r2SCAN meta-GGA gives neutral antisite Se on the Ag sublattice (Se_Ag) (site 3 of 3) in Ag₅SnSe₆ [#12] (36-atom cell) a density of states within about 0.4 eV of the Fermi level of 0.388 states/eV per atom.
r2SCAN meta-GGA gives the (110) facet of Ta₂NbWC₄ [#99] (8.8 Å film) a surface energy of 1.53 J/m².
HSE06 hybrid DFT gives the (110) facet of Ta₈Cr [#139] (20.6 Å film) a work function of 4.99 eV.
r2SCAN meta-GGA gives a neutral missing Ga atom (V_Ga) (site 4 of 6) in Ga₃NPAs [#156] (36-atom cell) (remark: doubtful) a net spin moment of the cell of 1 μB.
HSE06+D3 gives a nanosheet of SbSe₂ [#12] (1 layer) a cleavage energy of 0.24 J/m².
HSE06 hybrid DFT gives CdZn₂STe₂ [#156] a volume of 27.8 Å³ per atom.
vdW-DF3-opt2 predicts that Bi substituting for Zr in a sheet of ZrNbSe4 (1 in 6) has a work function of 5.47 eV.
r2SCAN+rVV10 gives WSnS₂Te₂ [#8] a lattice constant a of 13.15 Å, a lattice constant b of 3.428 Å and a lattice constant c of 6.854 Å.
HSE06+D3(BJ) gives USeO₅ [#11] a calculated band gap of 4.08 eV.
DFT (PBEsol) gives Al-site Pb (Pb_Al) in A15 Mo₃Al [#223] (1 in 8) a substitution energy of 2.60 eV.
HSE12s predicts that Mo-site Cr (Cr_Mo) in Y₂Mo₂O₇ pyrochlore (1 in 8) has a net spin moment of the cell of 16 μB and a largest spin moment on one atom of 2.708 μB.
r2SCAN meta-GGA predicts that the (11-20) surface of MnSe [P63/mmc] (3.8 Å film) (remark: not the ground state) has a net moment of 2.45 μB per atom.